Computed values

| formula | case | functional | remark | est. post-escape outward K.E. of HfBr₃(OH) (recoil energy 5.974 eV) [eV] | est. post-escape outward K.E. of HfBr₃(OH) (recoil energy 9.957 eV) [eV] |
|---|---|---|---|---|---|
| HBr-modified a-HfO₂ (7.5 HBr per nm² added to the bare surface) | recoil ejection of HfBr3 from the surface, outward-normal kick to the whole HfBr₃ group, 2 Hf-Br and 1 Hf-O bonds to the surface, Hf 1.29 Å below the highest atom, 1.19 nm² cell, 0 K | r2SCAN molecular dynamics | not checked against measurements; a learned potential made the glass | 2.69 | 6.59 |